Simulation summary

[r²SCAN] La4Sb3O4 [Amm2]: La 5d PDOS at EF (states/eV/La atom) = 0.053, La 4f PDOS at EF (states/eV/La atom) = 0.018, Sb 5s PDOS at EF (states/eV/Sb atom) = 0.011, Sb 5p PDOS at EF (states/eV/Sb atom) = 0.34, O 2p PDOS at EF (states/eV/O atom) = 0.009
[r²SCAN] Cu5Ca [P6/mmm]: Ca 3d PDOS at EF (states/eV/Ca atom) = 0.39, Cu 3d PDOS at EF (states/eV/Cu atom) = 0.11
[r²SCAN] Au3KSi2 [C2/m]: Au 5d PDOS at EF (states/eV/Au atom) = 0.015, Si 3p PDOS at EF (states/eV/Si atom) = 0.16
[r²SCAN] ZnAu4La5 [P4/mmm]: La 5d PDOS at EF (states/eV/La atom) = 1.06, La 4f PDOS at EF (states/eV/La atom) = 0.12, Au 5d PDOS at EF (states/eV/Au atom) = 0.090, Zn 3d PDOS at EF (states/eV/Zn atom) = 0.020
[r²SCAN] GaIn5Ca2 [I4/mmm]: Ca 3d PDOS at EF (states/eV/Ca atom) = 0.36, In 5s PDOS at EF (states/eV/In atom) = 0.077, In 5p PDOS at EF (states/eV/In atom) = 0.29, Ga 4s PDOS at EF (states/eV/Ga atom) = 0.10, Ga 4p PDOS at EF (states/eV/Ga atom) = 0.33
[r2SCAN+rVV10] PaAgCsTe4 [P2_1/m]: Ag 4d PDOS at EF (states/eV/Ag atom) = 0.016, Pa 6d PDOS at EF (states/eV/Pa atom) = 0.050, Pa 5f PDOS at EF (states/eV/Pa atom) = 0.91, Te 5s PDOS at EF (states/eV/Te atom) = 0.004, Te 5p PDOS at EF (states/eV/Te atom) = 0.077
[r²SCAN] Sn3PdLa [Cmmm]: La 5d PDOS at EF (states/eV/La atom) = 0.52, La 4f PDOS at EF (states/eV/La atom) = 0.071, Pd 4d PDOS at EF (states/eV/Pd atom) = 0.13, Sn 5s PDOS at EF (states/eV/Sn atom) = 0.027, Sn 5p PDOS at EF (states/eV/Sn atom) = 0.18
[r²SCAN] Y4Sc3 [R-3]: Y 4d PDOS at EF (states/eV/Y atom) = 1.04, Sc 3d PDOS at EF (states/eV/Sc atom) = 1.11
[r²SCAN] InHg2Li8 [R-3m]: Hg 5d PDOS at EF (states/eV/Hg atom) = 0.009, In 5s PDOS at EF (states/eV/In atom) = 0.074, In 5p PDOS at EF (states/eV/In atom) = 1.06
[r²SCAN] ZnIrMnTa [I-4m2]: Ta 5d PDOS at EF (states/eV/Ta atom) = 0.13, Mn 3d PDOS at EF (states/eV/Mn atom) = 0.16, Ir 5d PDOS at EF (states/eV/Ir atom) = 0.059, Zn 3d PDOS at EF (states/eV/Zn atom) = 0.002
[r²SCAN] IrRh2V3 [Cmmm]: V 3d PDOS at EF (states/eV/V atom) = 1.14, Rh 4d PDOS at EF (states/eV/Rh atom) = 0.39, Ir 5d PDOS at EF (states/eV/Ir atom) = 0.33
[r²SCAN] In2AuMg5 [Pbam]: Au 5d PDOS at EF (states/eV/Au atom) = 0.051, In 5s PDOS at EF (states/eV/In atom) = 0.085, In 5p PDOS at EF (states/eV/In atom) = 0.64
[r²SCAN] Be15Cu2Hf2 [R-3m]: Hf 5d PDOS at EF (states/eV/Hf atom) = 0.58, Cu 3d PDOS at EF (states/eV/Cu atom) = 0.11
[r²SCAN] Au7Mg12Sr2 [P-6]: Sr 4d PDOS at EF (states/eV/Sr atom) = 0.84, Au 5d PDOS at EF (states/eV/Au atom) = 0.044
[r²SCAN] LaSc2MgAu4 [R-3m]: La 5d PDOS at EF (states/eV/La atom) = 0.84, La 4f PDOS at EF (states/eV/La atom) = 0.096, Sc 3d PDOS at EF (states/eV/Sc atom) = 0.83, Au 5d PDOS at EF (states/eV/Au atom) = 0.066
[r2SCAN+rVV10] Zn3Ba5 [P4/mmm]: Ba 5d PDOS at EF (states/eV/Ba atom) = 1.16, Zn 3d PDOS at EF (states/eV/Zn atom) = 0.008